First-principles data

SevenNet-l3i5 (machine-learned potential) run on InBiF4 (Cmmm) finished: K0 = 13 GPa
GGA-PBEsol run on Bi2Zn3 (Pn-3m, no. 224) finished: V/N = 26.9 Å^3/atom
PBE+U run on Ni3LiO2F6 (P2_1/c, no. 14) finished: unit-cell edge length a = 5.537 angstrom, length of lattice vector b = 4.633 angstrom, unit-cell parameter c = 10.04 angstrom, β (conventional cell) = 96.00 degrees
AM05 run on NiCo2Ru2Si10 (Cm, no. 8), (001) in-plane biaxial strain of +3% finished: computed bandgap = 0.00 eV
TPSS run on L12 AgCu3, (001) in-plane biaxial strain of +2% finished: ⟨vF⟩ = 8.655 10⁵ m/s, E_strain = 2.593 meV atom⁻¹, average of the two in-plane principal stresses (tension taken as positive) = 2.188 GPa
PBE+D3(BJ) run on AlB5N6 (P-62m, no. 189) finished: V/N = 9.5 Å^3/atom
r2SCAN+rVV10 run on ScGe2SbSe5 (P3m1, no. 156) finished: V/N = 23.9 Å^3/atom
DFT-LDA run on rutile-type NiF2 finished: net spin moment = 0.00 Bohr magnetons per atom